| formula | symmetry | method | result |
|---|---|---|---|
| calcium iridium oxide (CaIr₂O₆) | #162 | PBE | density 7.25 g cm⁻³; cohesive energy of the solid 5.19 eV per atom |
| CsAu2I3 | Cmcm | r2SCAN+rVV10 | magnetization M 0.00 μB per atom |